Calculated properties

When O_i near the a-La2O3/a-SiO2 interface (in amorphous La2O3, 5.3 Å away from interface 1, relaxed coordination 3 × La + 1 × O in charge state +2 and 4 × La in charge state -2) is calculated with DFT (r2SCAN) (remark: one site in one model; the same calculation in HSE06 missed its lab check), the +2/0 trap level above the valence band edge of amorphous La2O3 is 0.61 eV.